crystal; symmetry; theory; result
K3AgCd2F9; P-3m1; HSE06 hybrid DFT; theoretical band gap 1.17 eV
CuSnVS4; Imma; r2SCAN meta-GGA; volume 19.1 Å³ per atom
potassium orthogermanate (K4GeO4); P-1; r2SCAN meta-GGA; "field gradient Vzz (Ge) 1.67 ×10²¹ V/m²; field gradient's asymmetry (Ge) 0.94; quadrupole coupling size (Ge) 7.92 MHz; highest NQR line (Ge) 1.22 MHz"
Ba3AuAl4; Pmmn; r2SCAN meta-GGA; bulk modulus 31 GPa
Tl3GdS3; P2_1/m; r2SCAN+rVV10; Curie Weiss temperature -13 K
NaSr3NbO6; R-3c; r2SCAN meta-GGA; distance to the next valence band 0.00 eV
CrVO3; P1; HSE06 hybrid DFT; theoretical band gap 2.67 eV
FrAgPaS3; Cmcm; r2SCAN+rVV10; energy of formation -1.46 eV per atom
Sc6AgAl5; Cmmm; r2SCAN meta-GGA; "mean Bader charge (Sc) 1.35 e; mean Bader charge (Ag) -1.42 e; mean Bader charge (Al) -1.33 e"
Cu2NiIrO6; R3; HSE06 hybrid DFT; "sizes of the largest moments within atomic spheres (Ni) 1.68 μB; sizes of the largest moments within atomic spheres (Cu) 1.00 μB; sizes of the largest moments within atomic spheres (Ir) 0.60 μB"
La2PdGe3; Fmmm; r2SCAN meta-GGA; "unscreened plasma energy of free electrons 2.52 eV; least unscreened plasma energy over polarisations 2.34 eV; lowest plasmon 13.41 eV; sunlight absorbed by an opaque piece 51 %; daylight through a 10 nm film 27 %; width of hyperbolic range 0.00 eV"
CaBiPuO6; P-31c; r2SCAN+U; "field gradient Vzz (Ca) 1.72 ×10²¹ V/m²; field gradient's asymmetry (Ca) 0.00; quadrupole coupling size (Ca) 1.70 MHz; highest NQR line (Ca) 0.364 MHz; field gradient Vzz (Bi) 5.69 ×10²¹ V/m²; field gradient's asymmetry (Bi) 0.00"
LuCo(CO3)2; R-3; r2SCAN+U; "energy above hull 142 meV/atom; density 5.48 g/cm³"
AgMgF4; P2_1/c; r2SCAN meta-GGA; mean spins with what they induce (Ag) 1 μB
CeThPu2P4; P2/m; r2SCAN meta-GGA; "nearest neighbours (Pu–P) 2.88 Å; nearest neighbours (Th–P) 2.92 Å; nearest neighbours (Ce–P) 2.93 Å"
AcScTeO6; P312; r2SCAN meta-GGA; "electron mass (in the ab plane) 0.54 m_e; electron mass (along c) 0.62 m_e"